crystal & symmetry & case & experiment & theory & remark & result \\
\hline
trigonal Sn₂Ni₂ScLa & P3̄m1 & shear strain of +2.25% between the [112̄0] and [0001] directions & - & DFT-PBEsol & - & min. optical phonon freq. at Γ (imag. as negative) 89.10 cm-1 \\
trigonal Al₃InN₃Sb & P3m1 & - & - & rVV10 & - & density of states within about 0.2 eV of the Fermi energy 0.146 states/eV per atom \\
Mg2CdZnO4 & P-4m2 & - & - & SCAN0 & - & calculated E_g (direct) 3.861 eV \\
monoclinic MoWGe₄ & C2/m & - & - & DFT-HSE06 & - & formation energy -0.1 eV per atom \\
rhombohedral Al₄Pt₃Co & R3 & at p = 6 GPa & - & r²SCAN+rVV10 & - & cell volume per atom 13 Å3/atom \\
tetragonal WTa₂HfO₁₀ & P4mm & - & - & DFT-HSE06 & - & unit cell dimension a 7.103 Å; lattice constant c 4.005 Å; volumetric mass density 7.266 g/cm3; mean nearest-neighbor separation 1.840 Å; minimum first-shell coordination distance d_min of Ta 1.801 Å; maximum distance from Ta to its first-shell neighbors 1.898 Å \\
tetragonal Zn₂NiCoZr₂Sc₂ & I4mm & at p = 8 GPa & - & DFT-PBEsol & without LO-TO splitting & highest-frequency Γ mode without LO–TO splitting 284 cm-1 \\
monoclinic GaTa₂B & Cm & - & - & HISS & - & density of states within about 0.4 eV of the Fermi energy 0.242 states/eV per atom \\
1T-HfS₂ & P3̄m1 & +3% [11̄00] uniaxial strain, lateral dimensions fixed & unstrained HfS2 (P-3m1): band gap 1.96 eV & GW (G₀W₀@HSE06) & - & calculated E_gap 2.3 eV \\
cubic GaCaH₅ & F4̄3m & - & - & MS2 & doubtful: it includes the strain energy of another functional's geometry & formation energy -0.1 eV per atom \\
orthorhombic HgAg₂SiTe₄ & Pmn2₁ & - & - & MACE-MPA-0 (machine-learned potential) & - & cell volume per atom 33 Å3/atom \\
trigonal TlNaS & P3m1 & - & - & DFT-r2SCAN & doubtful & electron effective mass m* 0.25 mₑ \\
SrCaBr2 & R-3m & - & - & DFT-HSE06 & - & compression modulus 7 GPa \\
trigonal Cd₃Mg₃Se₅Te & P3m1 & -2.4% [0001] uniaxial strain, lateral dimensions fixed & - & DFT-PBEsol & - & strain energy E_s 3.592 meV/atom; uniaxial stress (tension positive) -1.703 GPa \\
Li2SnF6 & P-31m & - & - & SG4 & - & formation energy -2.7 eV per atom \\
orthorhombic W₃MoN₄ & Amm2 & - & - & vdW-DF-cx & doubtful: it includes the strain energy of another functional's geometry & formation energy -0.6 eV per atom \\
rhombohedral AgAuZnLa & R3m & - & - & DFT-HSE06 & - & cell volume per atom 23 Å3/atom \\
tetragonal Si₃C & P4̄m2 & +0.8% (001) biaxial strain & - & vdW-DF3-opt2 & - & density of states within about 0.2 eV of the Fermi energy 0.102 states/eV per atom; strain energy E_s 1.190 meV/atom; average in-plane normal stress (+ tensile, − compressive) 1.735 GPa \\
TaNb3VN5 & P3m1 & - & - & PET-OMat-S (machine-learned potential) & - & modulus of rigidity (Hill average) 208.8 GPa; E_VRH 514.0 GPa; stiffness matrix element C11 590.3 GPa; stiffness matrix element C12 175.6 GPa; stiffness matrix element C13 149.8 GPa; stiffness matrix element C33 746.2 GPa \\
monoclinic SnPd₄ & P2/m & - & - & MACE-MPA-0 (machine-learned potential) & - & cell volume per atom 18 Å3/atom \\
tetragonal SnNa₂MgTe₄ & I4̄ & - & - & DFT-PBEsol & - & cell volume per atom 36 Å3/atom \\
HgZn4S5 & I-4 & +1.6% biaxial strain in the (001) plane, other dimensions held & - & r²SCAN0 & - & calculated E_g (direct) 3.361 eV \\
orthorhombic BiCaN & Pmmn & - & - & PET-OMAD-S (machine-learned potential) & - & cell volume per atom 21 Å3/atom \\
orthorhombic Ga₂PSb & Pmc2₁ & - & - & DFT-HSE06 & - & calculated E_gap 0.9 eV \\